DFT results

bare RuAl(110), surface Al atom (bonded to 6 Ru and 3 Al, and to O of the adsorbate; level with the adsorbate-free surface's top heavy atom) beside reacted HCOOH (split into CHO2 (on Al and Ru) and H (on Ru)), coverage 1.00 per nm²
functional: r2SCAN ΔSCF on r2SCAN+rVV10 geometries
remark: its lab check passed, but had no case like this; other products may be lower
core-level Al 2p3/2 binding-energy shift (relative to the substrate's own line): 0.72 eV
initial-state part of the Al 2p3/2 shift (relative to the substrate's own line): 0.74 eV
final-state (screening) part of the Al 2p3/2 shift (relative to the substrate's own line): -0.02 eV

bare, unpassivated (110) NiAl, surface Al atom (bonded to 6 Ni and 2 Al, and to Cl of the adsorbate; 0.2 Å above the adsorbate-free surface's top heavy atom) beside intact adsorbed AlMe2Cl, surface coverage 1.08 nm⁻²
functional: PBEsol ΔSCF on r2SCAN+rVV10 geometries
remark: its lab check passed, but had no case like this
core-level Al 2p3/2 binding-energy shift (relative to the substrate's own line): 0.44 eV

bare, unpassivated (10$\bar{1}$0) AlN, surface Al atom (bonded to 3 N, and to F of the adsorbate; 0.1 Å below the adsorbate-free surface's top heavy atom; one of 2 alike) beside reacted SiF4 (split into F3Si (on Al and N) and F (on Al)), surface coverage 1.08 nm⁻²
functional: HSE06 ΔSCF on r2SCAN+rVV10 geometries
remark: its lab check passed, but had no case like this; other products may be lower
core-level Al 2p3/2 binding-energy shift (relative to the substrate's own line): 0.92 eV

bare Mo(110), Al atom (in CH3Al; bonded to C, and to 4 Mo of the surface) of reacted AlHMe2 (split into CH3Al (on Mo), H (on Mo) and CH3 (on Mo)), coverage 0.89 per nm²
functional: r2SCAN ΔSCF on r2SCAN+rVV10 geometries
remark: not checked against measurements; other products may be lower
core-level Al 2p3/2 binding-energy shift (relative to Al bonded to H and 2 C in gaseous AlHMe2, after adding the adsorbate-free surface's work function): -3.32 eV
initial-state part of the Al 2p3/2 shift (relative to Al bonded to H and 2 C in gaseous AlHMe2, after adding the adsorbate-free surface's work function): 0.52 eV
final-state (screening) part of the Al 2p3/2 shift (relative to Al bonded to H and 2 C in gaseous AlHMe2, after adding the adsorbate-free surface's work function): -3.84 eV

adsorbate-free (111) surface of CoSi$_2$ with Si/Co/Si as its top three atomic layers, Al atom (in CH3AlCl; bonded to C and Cl, and to Co and 2 Si of the surface) of reacted AlMe2Cl (split into CH3AlCl (on Co and Si) and CH3 (on Si)), surface coverage 0.91 nm⁻²
functional: RPBE ΔSCF on r2SCAN+rVV10 geometries
remark: not checked against measurements; other products may be lower
core-level Al 2p3/2 binding-energy shift (relative to Al bonded to 2 C and Cl in gaseous AlMe2Cl, after adding the adsorbate-free surface's work function): -2.10 eV

chlorinated α-Al2O3(0001), with 5.1 terminal Cl and 5.1 bridging OH per nm², surface Al atom (bonded to 3 O and Cl; 2.1 Å below the surface's top heavy atom; one of 7 alike)
functional: HSE06 ΔSCF on r2SCAN+rVV10 geometries
remark: its lab check passed, but had no case like this
core-level Al 2p3/2 binding-energy shift (relative to the substrate's own line): -0.11 eV

NiSi(010) (clean surface, Pnma indexing, b = shortest axis), Al atom (in C4H10AlO; bonded to O and C, and to Ni and Si of the surface) of reacted AlMe2(OiPr) (split into C4H10AlO (on Ni and Si) and CH3 (on Si)), surface coverage 0.44 nm⁻²
functional: RPBE ΔSCF on r2SCAN+rVV10 geometries
remark: not checked against measurements; the thin slab distorts; the surface is metastable, as it has a lower form; other products may be lower
core-level Al 2p3/2 binding-energy shift (relative to Al bonded to O and 2 C in gaseous AlMe2(OiPr), after adding the adsorbate-free surface's work function): -1.91 eV

(2×1)-reconstructed Si(100) surface with each dimer atom capped by one Cl, Al atom (in C4H10Al; bonded to 2 C, and to Cl of the surface) of reacted AlEt3 (split into C4H10AlCl (with Cl from the slab, with no bond to the surface) and C2H5 (on Si)), surface coverage 0.85 nm⁻²
functional: r2SCAN ΔSCF on r2SCAN+rVV10 geometries
remark: not checked against measurements; other products may be lower
core-level Al 2p3/2 binding-energy shift (relative to Al bonded to 3 C in gaseous AlEt3): -0.12 eV
initial-state part of the Al 2p3/2 shift (relative to Al bonded to 3 C in gaseous AlEt3): 1.07 eV
final-state (screening) part of the Al 2p3/2 shift (relative to Al bonded to 3 C in gaseous AlEt3): -1.19 eV

a-SiO$_2$ functionalized with OH at 4.1 groups/nm², Al atom (in CH3Al; bonded to C, and to 2 O of the surface) of the adsorbed product of the step O-H* + O-AlMe2* → (O)2AlMe* + CH4 (earlier: AlMe3 monomer binds at O-H and loses Me as CH4), surface coverage 0.69 nm⁻²
functional: r2SCAN ΔSCF on r2SCAN+rVV10 geometries
remark: not checked against measurements; one small patch, and a learned potential made the glass; the surface is metastable, as it has a lower form; the product may have lower forms
core-level Al 2p3/2 binding-energy shift (relative to Al bonded to 3 C in gaseous AlMe3): 1.42 eV
initial-state part of the Al 2p3/2 shift (relative to Al bonded to 3 C in gaseous AlMe3): 1.78 eV
final-state (screening) part of the Al 2p3/2 shift (relative to Al bonded to 3 C in gaseous AlMe3): -0.36 eV

gaseous tris(diethylamido)aluminium (Al(NEt2)3), Al atom (bonded to 3 N), isolated molecule
functional: RPBE ΔSCF on r2SCAN+rVV10 geometries
remark: its lab check passed, but lacked some of these elements
core-level Al 2p3/2 binding-energy shift (relative to Al bonded to 3 Cl in gaseous AlCl3): -3.99 eV

clean Ru(0001) surface, Al atom (in CH3AlCl; bonded to C and Cl, and to 3 Ru of the surface) of reacted AlMeCl2 (split into CH3AlCl (on Ru) and Cl (on Ru)), surface coverage 0.99 nm⁻²
functional: r2SCAN ΔSCF on r2SCAN+rVV10 geometries
remark: not checked against measurements; other products may be lower
core-level Al 2p3/2 binding-energy shift (relative to Al bonded to C and 2 Cl in gaseous AlMeCl2, after adding the adsorbate-free surface's work function): -4.07 eV
initial-state part of the Al 2p3/2 shift (relative to Al bonded to C and 2 Cl in gaseous AlMeCl2, after adding the adsorbate-free surface's work function): -0.74 eV
final-state (screening) part of the Al 2p3/2 shift (relative to Al bonded to C and 2 Cl in gaseous AlMeCl2, after adding the adsorbate-free surface's work function): -3.33 eV